Calculated properties

| Compound | Symmetry | Method | RPA mass density [g/cm3] | measured |
|---|---|---|---|---|
| Ag2MoO4 | Fd-3m | derived from the RPA on the volume (on PBEsol's orbitals) | 6.11 | density = 6.18 g/cm³ (cubic, 298 K) |
| orthorhombic LaGaO$_{3}$ | Pnma | derived from the RPA on the volume (on PBEsol's orbitals) | 7.20 | density = 7.208 g/cm³ (perovskite, from unit-cell volume) |